RPBE on r2SCAN geometries predicts that a primary Si recoil in ordered Si0.5Ge0.5 (space group #216) (bonded to 4 Ge, 144-atom cell at 0 K, kicked along [-1 0.15 0.55], 46° from pointing at a bonded neighbour, on a line that passes 1.1 Å from the Ge atom 4.5 Å ahead, one trajectory after a recoil of 29.7 eV) (remark: not checked against measurements) has an excess energy of the relaxed damaged cell over the undamaged cell of 2.59 eV.
ωB97M-V/SMD//B3LYP-D4 with 12 explicit outer waters plus a DLPNO-CCSD(T) correction found without them gives the aqueous-phase ligand substitution step [TiO(OH)4]²⁻ + C6H5NO2 ⇄ [TiO(C6H4NO2)(OH)3]²⁻ + H2O (ligand, in any protonation state: picolinate) (remark: not checked against measurements, and ωB97M-V/SMD's mean absolute error on binding constants is 2.5 log units) a logarithm of the equilibrium constant (log_10 K) at 25 °C of 7.3.
DD-r2SCAN gives a complex of substitutional Be and substitutional Si in C (space group #227) (in its lowest form at each charge) a relaxation volume in charge state 0 of 8.6 Å^3, a slope of the defect formation energy versus biaxial strain in the (001) plane (tensile positive) for charge state 0 of -451 meV/%, a minimum ∂E_form/∂ε over orientations, uniaxial tension along [110] with lateral relaxation, charge state 0 of -352 meV/% and a strain derivative of the defect formation energy for uniaxial stress along [110] (tensile strain positive), charge state 0, maximum over defect orientations of -94 meV/%.
DD-PBE0 on HSE06 geometries predicts that a Tc atom occupying a Mg lattice site in MgO (space group #225) (charge +2, spin 3/2, about Oh symmetry, nucleus: Tc with 6 O at 2.02 Å, part of the defect and with the most spin) (remark: transition-metal guests' couplings missed their lab check; the orbital term is left out, and may be large) has an isotropic ⁹⁹Tc hyperfine coupling a of -381 MHz and a ⁹⁹Tc dipolar hyperfine constant b (A∥ = a + 2b) of 0.00 MHz.
DD-PBE0 on HSE06 geometries gives a Tc atom occupying a Ge lattice site in rutile GeO2 (charge +2, spin 1/2, about D2h symmetry, nucleus: Tc with 6 O at 1.88 Å, part of the defect and with the most spin) (remark: not checked against measurements; the sign means little, as η is near 1) a quadrupole coupling constant CQ of ⁹⁹Tc of -37.9 MHz.
DFT-HSE06 predicts that a complex of a Mg atom occupying a Si lattice site and a Ti atom occupying a Si lattice site in beta-Si3N4 (space group #176) (net spin 1 μB at charge +1 and 0 μB at charge 0) (remark: from an extrapolated curve; such barriers missed their lab check, and real ones can be far lower) has a classical hole-capture energy barrier from the crossing of the configuration-coordinate curves, initial charge 0 of 0.09 eV and a hole capture barrier from Marcus theory (initial charge state 0) of 0.11 eV.
ωB97M-V/SMD//B3LYP-D4 predicts that Si-O scission by HF(aq) in SiF3-OGa(OH)2(H2O) (Ga silicate cluster) (3 further explicit waters, etchant at 1 mol/L, associative path) (remark: this method missed its lab check; the change with temperature is unreliable; the metal has fewer neighbors than in many solids, so may react far more easily than its film; the metal may hold too few waters; forms with a further bridge, which can be much lower, were left out) has a Gibbs free energy of activation ΔG‡ at 80 °C for the greatest climb from the reactants or any previously reached minimum of 35.3 kJ/mol and a common logarithm of the transition-state theory (TST) rate per bond per second in 1 molar etchant at 80 °C of 7.6.
DFT-r2SCAN predicts that an O atom (bonded to 1 In, 1 Ga and 1 Zn; 3.92 Å from the defect) at an O vacancy (charge 0; the missing O was bonded to 1 In, 1 Ga and 1 Zn; nearest metals In at 2.3 Å, Zn at 2.3 Å, Ga at 2.6 Å, Ga at 2.6 Å and Zn at 3.2 Å) in a-In–Ga–Zn–O with cation ratio In:Ga:Zn = 1:4:1 (remark: such values missed their lab check; a learned potential made the glass; it may ionize in a larger cell; includes a lasting rearrangement of the glass) has a ¹⁷O C_Q of -4.78 MHz and an asymmetry ηQ of the quadrupole coupling tensor of 0.67.